formula, space group, system, functional, remark, result
orthorhombic Ge₇Si, Cmm2, under biaxial strain of +2% in the (001) plane, MS2, -, E_strain 9.602 meV per atom; average in-plane stress (tensile positive) 3.336 GPa
polar orthorhombic ZrO₂, -, under uniaxial strain of -1.2% in the [001] direction, PET-OMAD-S (machine-learned potential), -, E_strain 1.366 meV per atom; uniaxial normal stress (compression negative) -3.307 GPa
zinc-blende GaBi, F4̄3m, "uniaxial strain ∥ [110]: +1%, transverse dimensions constant", rSCAN, -, electronic DOS in a window of about ±0.2 eV centered on the Fermi energy 0.065 states/eV per atom
orthorhombic nickel arsenide NiAs, Cmc2₁, -, DFT-PBEsol, -, electronic DOS in a window of about ±0.4 eV centered on the Fermi energy 0.590 states/eV per atom
monoclinic Sn₂GeSi, Pm, -, PBE+D3, -, electronic DOS in a window of about ±0.4 eV centered on the Fermi energy 0.086 states/eV per atom
tetragonal niobium zirconium oxide NbZrO₄, P4/mmm, under uniaxial strain of +1.2% in the [110] direction, DFT-PBEsol, -, average volume per atom 11 Å3/atom
monoclinic W₃Ge₂Si₄, Cm, under biaxial strain of +0.75% in the (100) plane, DFT (LDA), doubtful, electronic DOS in a window of about ±0.2 eV centered on the Fermi energy 0.126 states/eV per atom
trigonal zirconium titanium vanadium nitride ZrTiVN₃, P3̄m1, ordered P3̄m1 structure with 33% unlike-atom pairs, PET-OMAD-S (machine-learned potential), -, "speed of sound (shear waves, polycrystal) 4.449 km/s; Θ_D (elastic) 690.0 K"
tetragonal scandium gallium nitride ScGaN₂, P4/mmm, -, PW91, doubtful: it includes the strain energy of another functional's geometry, relative energy vs. Fd3̄m ordering 42.01 meV per atom
cubic magnesium nickel oxide MgNiO₂, Fd3̄m, -, MACE-MPA-0 (machine-learned potential), -, bulk modulus K 167 GPa
tetragonal calcium niobium oxide CaNb₂O₆, P4₂/mnm, under biaxial strain of -1.2% in the (001) plane, DFT-r2SCAN, -, reciprocal of the direction-averaged inverse hole effective mass 2.270 m_0; E_strain 4.060 meV per atom; average in-plane stress (tensile positive) -3.978 GPa
monoclinic Zn₈S₂Se₃Te₃, Pm, -, DFT-PBEsol, -, formation energy from the elements -0.5 eV/atom
cubic Al₂PAs, P2₁3, -, GFN1-xTB (tight binding), -, bulk modulus K 67 GPa
FeCoB2, Pmn21, -, DFT-PBEsol, -, lattice parameter a 2.987 Å; b 5.242 Å; c-axis lattice parameter 3.932 Å; mass per unit volume 7.357 g/cm³; mean nearest-neighbour (NN) spacing 1.954 Å; smallest first-neighbour distance of boron 1.812 Å
rhombohedral copper indium oxide CuInO₂, R3m, under an applied pressure of 1.5 GPa, LDA+U, -, electronic DOS in a window of about ±0.2 eV centered on the Fermi energy 0.298 states/eV per atom; Fermi-surface average of v_F 1.869 10⁵ m/s
tetragonal Hg₂ClI, I4mm, -, HSE06@PBE, -, computed energy gap 2.5 eV